Calculated properties

Compound & Symmetry & Case & Functional & Remark & Result \\
\hline
BaCuP & P6$_3$/mmc & crystal structure from r2SCAN & LAK + Boltzmann transport with a constant relaxation time & the same calculation in r2SCAN missed its lab check on Hall coefficients for a constant mean free path; the mean Hall coefficient's sign depends on the scattering that is assumed; so anisotropic that a polycrystal's value can lie far from the mean & weak-field ordinary Hall coefficient at 295 K with the magnetic field along the a axis -52.0 ×10⁻¹⁰ m³/C; ordinary part of the weak-field Hall coefficient at 295 K for H//c (R$_H$ < 0 if electron-like) 122 ×10⁻¹⁰ m³/C; orientation-averaged normal Hall coefficient at 295 K (low field, negative for n-type conduction) 5.96 ×10⁻¹⁰ m³/C \\
monoclinic hafnium(IV) oxide & P2$_1$/c & Mg atom occupying a Hf lattice site neighboring a C atom occupying an O lattice site, most stable geometry for each charge state & hybrid DFT (HSE06) & not checked against measurements & hydrostatic strain-induced shift in formation energy for charge state q = +2 at ΔV/V = -1.5%, with E$_F$ at the valence band maximum 20 meV; hydrostatic strain-induced shift in formation energy for charge state q = +2 at ΔV/V = +1.5%, with E$_F$ at the valence band maximum -52 meV; formation enthalpy change of the defect in charge state +2 with -2% equibiaxial strain in the (001) plane, Fermi energy at the valence-band edge -58 meV; formation enthalpy change of the defect in charge state +2 with +2% equibiaxial strain in the (001) plane, Fermi energy at the valence-band edge -163 meV; change in defect formation energy at -1% strain under uniaxial stress along [100], charge state +2, Fermi level at the VBM -5 meV; change in defect formation energy at +1% strain under uniaxial stress along [100], charge state +2, Fermi level at the VBM -4 meV \\
amorphous phase of In-Ga-Zn-O with 3:2:1 cation stoichiometry & - & O atom (bonded to 2 In and 1 Ga at 1.85 to 2.25 Å), melt-quench model no. 1, without defects & HSE06 on r2SCAN geometries & such values missed their lab check; a learned potential made the glass & ¹⁷O quadrupolar coupling constant C_Q 5.33 MHz \\
bare GaN(10$\bar{1}$0) facet & - & reaction Hf(NMe2)4 → Hf(NMe2)3* + NMe2* (dissociative adsorption), 0.99 nm² supercell & r2SCAN+rVV10 & crowded by its periodic images; other bonds change too & ZPE correction to the activation barrier, relative to the adsorbed state -0.02 eV; zero-point correction to E$_{TS}$, with the separated reactants as the zero of energy -0.03 eV \\
NbCl$_5$(OH$_2$) → NbCl$_4$(OH$_2$) + Cl (gas phase) & - & - & B2GP-PLYP-D3(BJ)//ωB97X-D3(BJ) & not checked against measurements & bond dissociation energy at 0 K 3.00 eV \\
single gas-phase pair of neutral Te and Bi atoms & - & lowest-lying state found, measured from the free-atom dissociation limit & scalar-relativistic MP2 & not checked against measurements; lacks spin-orbit coupling, which matters here & interatomic potential energy U(r) at r = 1.2 Å 161.4 eV; interatomic potential energy U(r) at r = 1.3 Å 106.6 eV; interatomic potential energy U(r) at r = 1.4 Å 71.11 eV; interatomic potential energy U(r) at r = 1.5 Å 47.55 eV; interatomic potential energy U(r) at r = 1.6 Å 31.56 eV; interatomic potential energy U(r) at r = 1.8 Å 12.85 eV \\
interstitial N at the (101) twin boundary in NiSi with the MnP structure & - & solute coverage of one atom per 1.01 nm² & DFT-PBEsol & not checked against measurements & segregation energy of the most favorable segregation site, with respect to an interstitial site in bulk NiSi (negative for binding) -1.12 eV \\
bond scission of adsorbed CNH$_2$ that gives CNH* and H* on copper (111) & - & - & optB88-vdW//rev-vdW-DF2 & the same calculation in rev-vdW-DF2 missed its lab check & transition-state energy relative to the adsorbed reactant 1.53 eV \\
rutile titanium(IV) oxide & P4$_2$/mnm & Pt at an interstitial site, dopant-favourable growth limit, μ_Pt − μ_Pt(elemental) = 0 eV & r2SCAN with HSE06 band edges & a lower state may be missing; not checked against measurements & defect formation energy of the +4 charge state for E$_F$ at the valence band edge -5.06 eV; defect formation energy of the +3 charge state for E$_F$ at the valence band edge -2.57 eV; defect formation energy of the +2 charge state for E$_F$ at the valence band edge -0.47 eV \\
w-aluminium nitride & - & Ni atom occupying an Al lattice site, most stable geometry for each charge state & hybrid DFT (HSE06) & not checked against measurements & defect relaxation volume for q = 0 1.4 Å3; strain derivative of the formation energy in charge state 0 under tensile biaxial strain in the (001) plane -21 meV/%; dE_f/dε (uniaxial stress ∥ [100], tensile ε > 0, q = 0) -8 meV/% \\
α-aluminum(III) oxide & - & missing Al atom neighboring a C atom occupying an Al lattice site, charge +1, spin 3/2, about C1 symmetry, nucleus: Al with 6 O at 1.83 to 1.98 Å, 1.87 Å from the atom with the most spin & r2SCAN on HSE06 geometries & a state with opposed spins is lower; the ground state is unsure; the isotropic part lacks core polarization & ²⁷Al isotropic hyperfine coupling constant -7.99 MHz; axial part b of the aluminum-27 hyperfine interaction (A∥ = A$_{iso}$ + 2b) 0.30 MHz \\
NH$_2$/NH-terminated β-Si$_3$N$_4$(0001) (6.0 NH$_2$ nm⁻², 6.0 NH nm⁻²) & - & band of the Si-H stretch of SiH3 bonded to N (2 modes per cell) at the reacting site after the step N-H* + SiH3(NiPr2) → N-SiH3* + HNiPr2, 1.5 nm² surface cell & DFT-PBEsol & the product may have lower forms & average length of the stretching bonds 1.503 Å \\
one O atom on free-standing pristine monolayer h-BN & - & where it lands & r2SCAN+rVV10 & - & distance to the membrane center plane 1.43 Å; Bader charge q on the O atom -0.84 e; magnetic moment in the PAW sphere of O 0.00 μB; minimum interatomic distance d$_{min}$ between guest oxygen and the sheet's boron 1.47 Å; minimum interatomic distance d$_{min}$ between guest oxygen and the sheet's nitrogen 1.51 Å; largest atomic shift in the 2D host lattice 0.57 Å \\
the gas-phase dissociative electron attachment e⁻ + Mo(Me-amd)2 → Mo(Me-amd)⁻ + Me-amd & - & Me-amd: N,N'-dimethylacetamidinato & B2GP-PLYP-D3(BJ)//ωB97X-D3(BJ) & not checked against measurements; a ground state's spin is unsure & minimum energy thermochemically required for the reaction at 0 K 4.68 eV \\
IGZO (ZnInGaO$_4$) & R3m & Ta atom occupying a Ga lattice site, orientationally averaged, ordered configuration, +2 charge state, without scattering by free carriers & HSE06 (partly with r2SCAN force constants) + T-matrix and Boltzmann transport & the same calculation in r2SCAN missed its lab check on dopants that give free carriers; the defect's scattering is probably a little low; the real, disordered material conducts heat much less well & lattice heat conductivity for 1 × 10¹⁷ defects per cubic centimetre at room temperature 25.4 W/m·K; lattice thermal conductivity κ$_L$ (300 K, 1e18 defects/cm³) 25.3 W/m·K; lattice thermal conductivity at room temperature for a defect concentration of 1 × 10¹⁹ cm⁻³ 24.7 W/m·K; κ$_L$ at room temperature with 1 × 10²⁰ defects/cm³ 20.4 W/m·K; phonon heat conductivity for 1 × 10²¹ defects per cubic centimeter at room temperature 11.2 W/m·K \\
process TaHCl$_3$(g) + e⁻ → TaCl$_3$(g) + H⁺(g) + 2e⁻ & - & - & ωB97M-V//ωB97X-D3(BJ) & not checked against measurements; a ground state's spin is unsure; spin-contaminated & minimum energy thermochemically required for the reaction at 0 K 16.24 eV \\
amorphous phase of In-Ga-Zn-O with 4:1:1 cation stoichiometry & - & O atom (bonded to 3 In; 1.95 Å from the defect) at interstitial H (charge +1; as a hydroxyl; nearest metals In at 2.7 Å, In at 2.7 Å, In at 2.8 Å, In at 3.0 Å and In at 3.1 Å) & HSE06 on r2SCAN geometries & such values missed their lab check; a learned potential made the glass; the structure isn't a minimum in HSE06; includes a lasting rearrangement of the glass & ¹⁷O quadrupolar coupling constant C_Q 4.46 MHz \\
oxygen vacancy near the SiO$_2$/Si(001) interface & - & within a-SiO$_2$, 3.1 Å beyond interface 2, first shell of 2 Si & hybrid DFT (HSE06) & one site in one model & net spin moment of the cell at charge +1 1 μ_B; nearest Si–Si spacing across the vacancy for q = +1 4.02 Å; Hirshfeld spin moment of the Si atom carrying the most spin, charge state +1 0.66 μ_B \\
AlNiY & P$\bar{6}$2m & crystal structure from r2SCAN & DFT (r2SCAN) & - & ⟨v$_F$⟩ 4.05 ×10⁵ m/s \\
single gas-phase pair of neutral Mn and Ba atoms & - & energies in the center-of-mass system, collision at zero impact parameter, lowest state found & scalar-relativistic ωB97M-V & not checked against measurements & turning-point distance for a collision energy of 3 eV 1.975 Å; turning-point distance for a collision energy of 10 eV 1.641 Å; turning-point distance for a collision energy of 30 eV 1.373 Å; turning-point distance for a collision energy of 100 eV 1.095 Å; turning-point distance for a collision energy of 300 eV 0.862 Å; turning-point distance for a collision energy of 1000 eV 0.620 Å \\
Si in place of Hf at the head-to-tail 90° domain wall on (011) in polar orthorhombic (Pca21) HfO2 & - & a twin that exchanges b and c, by the operation (a,c,b), charge 0, defect at (0, 0, 0) of the non-polar parent's cell, one defect per 74 Å² of wall, wall moving with oxygen staying in its cation tetrahedron & PBEsol on r2SCAN+rVV10 geometries & not checked against measurements & domain-wall propagation barrier in the absence of the defect, at equal wall area 0.079 eV \\
PbCl$_2$ → PbCl + Cl (gas phase) & - & - & CCSD(T)//ωB97X-D3(BJ) & not checked against measurements & bond dissociation energy at 0 K 3.36 eV \\
Ag$_2$La & Imma & crystal structure from r²SCAN, cell edges a, b, c in order of increasing length & r2SCAN + Boltzmann transport with a constant mean free path & this method missed its lab check; the bands' parts of the mean Hall coefficient nearly cancel, so unequal scattering could change even its sign & apparent carrier density 1/(e·abs(⟨R$_H$⟩)) at 295 K 9.01 ×10²² cm⁻³; μ$_H$/λ at 295 K (mean free path λ in nm) 0.461 cm2/V·s \\
surface decomposition of SiBr$_2$I$_2$* to SiBr$_2$I* + I* on the Si termination of tetragonal-phase MoSi$_2$(112) & - & - & harmonic transition-state theory on optB88-vdW//rev-vdW-DF2 & the same calculation in rev-vdW-DF2 missed its lab check on barriers & log10 k$_b$ (s⁻¹ per site, unit coverages) at 300 °C 4.1; log10 of the reactive sticking coefficient at 300 °C 0.0 \\